Calculated properties

[r2SCAN+SOC] LaYP2 (No. 166), (11-20) slab, t_film = 10.2 Å (remark: doubtful: it includes the strain energy of another functional's geometry): E_surf = 1.45 J m-2